| Compound | Symmetry | Method | Remark | Mixing enthalpy with respect to C2/m FeC₂N₂S₂ and C2/m FeC₂N₂Se₂ [meV/atom] |
|---|---|---|---|---|
| monoclinic FeC₂N₂SeS | Cm, no. 8 | r²SCAN | not the ground state; doubtful: it includes the strain energy of another functional's geometry | 1.984 |